Q: What does DFT (PBEsol) give for Ta-site Pb (Pb_{Ta}) (3-fold site) in N3NbTa2 (No. 174) (1 in 12)?
A: The substitution energy is 5.45 eV.

Task: estimate the r2SCAN meta-GGA result for Hf-site Nb (Nb_{Hf}) in HfNTi (No. 65) (1 in 8) (remark: doubtful: it includes the strain energy of another functional's geometry).
Answer: substitution energy 0.58 eV

Q: What does r2SCAN+rVV10 give for Al-site Sn (Sn_{Al}) (next to 6 Ni) in Al6CuNi2Pt (No. 156) (1 in 18)?
A: The substitution energy is 1.10 eV.

Q: What does r2SCAN+rVV10 give for Nb-site Ta (Ta_{Nb}) in C4NbSi3 (No. 156) (1 in 4) (remark: doubtful: it includes the strain energy of another functional's geometry)?
A: The substitution energy is -0.42 eV.

Task: estimate the PET-OMat-S (machine-learned potential) result for Si-site Sn (Sn_{Si}) in O2Si (No. 182) (1 in 12).
Answer: substitution energy 4.72 eV

Q: What does DFT (PBEsol) give for Se-site I (I_{Se}) (site 2 of 3) in Hg2Mg2Se3Te (No. 160) (1 in 12)?
A: The substitution energy is 0.16 eV.

Q: What does DFT (PBEsol) give for Al substituting for Si (site 2 of 4) in Zr3TiSi4 (Pm) (1 in 16)?
A: The substitution energy is 0.95 eV.

Q: What does MACE-MPA-0 (machine-learned potential) give for P substituting for Se in MgHgSeTe (R3m) (1 in 7)?
A: The substitution energy is 1.53 eV.

Task: estimate the DFT (PBE) result for O-site N (N_{O}) (site 3 of 4) in Mg7O8Zn (No. 65) (1 in 16) (remark: doubtful: it includes the strain energy of another functional's geometry).
Answer: substitution energy 5.67 eV

Task: estimate the DFT (PBEsol) result for Cu-site Ga (Ga_{Cu}) in B2 CuY (1 in 16).
Answer: substitution energy -0.76 eV

Q: What does r2SCAN meta-GGA give for Si-site In (In_{Si}) (site 2 of 3) in C2SiTa (No. 156) (1 in 12)?
A: The substitution energy is 2.64 eV.

Task: estimate the SevenNet-l3i5 (machine-learned potential) result for O-site Cl (Cl_{O}) (next to 5 Mg and 1 Zn) in Mg5O6Zn (No. 12) (1 in 12).
Answer: substitution energy 5.16 eV

Task: estimate the DFT (PBE) result for Al substituting for Ga in Be4ReGa (F-43m) (1 in 4) (remark: doubtful: it includes the strain energy of another functional's geometry).
Answer: substitution energy -0.92 eV

Task: estimate the DFT-LDA result for N substituting for O (next to 2 Ge and 1 Si) in GeSiO4 (Cmmm) (1 in 16) (remark: doubtful: it includes the strain energy of another functional's geometry).
Answer: substitution energy 4.26 eV

Q: What does DFT (PBE) give for Pb-site Bi (Bi_{Pb}) in CdPbS2 (No. 166) (1 in 7) (remark: doubtful: it includes the strain energy of another functional's geometry)?
A: The substitution energy is 1.22 eV.

Q: What does PET-MAD-S 1.6 (machine-learned potential) give for N-site P (P_{N}) (next to 3 Mo and 3 W) in Mo3N4W (No. 187) (1 in 16)?
A: The substitution energy is 1.95 eV.